When Zn2SeTe [R3m] (-3% biaxial strain in the (0001) plane, other dimensions held) is calculated with HSE06@PBE, the calculated band gap is 1.35 eV. In experiments on unstrained ZnSe0.5Te0.5 (alloy, F-43m), the band gap is 2.12 eV.